DFT results

| Crystal | Symmetry | Case | Functional | Remark | ¹⁷O HFC principal value A_ii (lowest in magnitude) [MHz] | ¹⁷O A-tensor eigenvalue of intermediate magnitude [MHz] | Oxygen-17 hyperfine interaction tensor eigenvalue farthest from zero [MHz] | Core spin-polarisation contribution to A_iso(¹⁷O) [MHz] |
|---|---|---|---|---|---|---|---|---|
| baddeleyite-type hafnia | - | Si replacing Hf neighboring S replacing O, charge -1, spin 1/2, on the O site with 4 Hf at a mean 2.20 Å, about C1 symmetry, nucleus: O with 3 Hf at 2.08 to 2.15 Å, 2.72 Å from the atom with the most spin | hybrid DFT (HSE06) | this charge is never the stable one | -32.6 | -32.9 | -42.3 | 1.76 |
| alpha-aluminum oxide | R-3c | Pt replacing Al, charge -1, spin 1, about C3 symmetry, nucleus: O with 4 Al at 1.85 to 1.99 Å, 4.8 Å from the atom with the most spin, mean of 3 alike | hybrid DFT (HSE06) | - | -1.13 | -1.15 | -2.51 | 0.28 |